{"formula": "rhombohedral Ge₅Si₃", "sg": "#160", "case": "[0001] axis strained by +2.25%, remaining dimensions unchanged", "xc": "DFT (LDA)", "me* [m0]": 0.15}
{"formula": "rhombohedral Al₂Ga₂N₃As", "sg": "#160", "xc": "SCAN", "calculated E_gap [eV]": 0.00}